Computed values

| Compound | Space group | Case | Method | Remark | Substitution energy [eV] |
|---|---|---|---|---|---|
| CaY2O4 | Cmcm | strontium dopant on an yttrium site (Sr_Y), site fraction 1/8 | r2SCAN+D3(BJ) | - | 4.8 |
| La2Pt2Ge3 | P21/m | Y substituting for La (9-fold site), 1 in 8 | PBEsol | - | 0.4 |
| Si4C3Ge | Amm2 | As substituting for Ge, 1 in 4 | MS2 | doubtful: it includes the strain energy of another functional's geometry | -0.8 |
| In3BN4 | P-43m | silicon dopant on a boron site (Si_B), site fraction 1/8 | r2SCAN+SOC | - | -2.2 |
| HfTaN2 | P-3m1 | Ti substituting for Hf, 1 in 9 | AM05 | doubtful: it includes the strain energy of another functional's geometry | -0.3 |
| ZrMn6Sn6 | P6/mmm | cadmium dopant on a tin site (Cd_Sn) (site 2 of 3), site fraction 1/18 | PBEsol | - | 1.0 |
| MoSi2-type Cr2Al | - | gallium dopant on an aluminum site (Ga_Al), site fraction 1/9 | OFR2 | doubtful: it includes the strain energy of another functional's geometry | 0.2 |
| TiNbCo4Ag2 | P-4m2 | Ta substituting for Nb, 1 in 4 | r2SCAN | doubtful | -0.1 |
| In3Ga2AlN6 | P2 | P substituting for N (next to 2 Ga and 2 In), 1 in 12 | HSE06 | doubtful: it includes the strain energy of another functional's geometry | 1.4 |
| Ti3Mo3Ru7 | R3m | W substituting for Mo (next to 4 Mo and 12 Ru), 1 in 12 | PET-OMAD-S (machine-learned potential) | - | -0.1 |
| Nb5Se4 | I4/m | lead dopant on a niobium site (Pb_Nb) (7-fold site), site fraction 1/15 | SG4 | - | 3.4 |
| In6NP2As3 | P1 | selenium dopant on an arsenic site (Se_As) (site 1 of 3), site fraction 1/12 | PBEsol | doubtful | -0.8 |
| MgLaAg2 | P63/mmc | gold dopant on a silver site (Au_Ag), site fraction 1/16 | r2SCAN+rVV10 | doubtful: it includes the strain energy of another functional's geometry | -1.1 |
| SnGe11 | R3 | Sb substituting for Sn, 1 in 4 | HSE06 | doubtful | 0.7 |
| LiZrPdAl | F-43m | magnesium dopant on a lithium site (Mg_Li), site fraction 1/8 | r2SCAN | - | 1.0 |
| Mg2La3Au3Sn | Amm2 | silver dopant on a magnesium site (Ag_Mg), site fraction 1/8 | r2SCAN+SOC | doubtful: it includes the strain energy of another functional's geometry | 0.5 |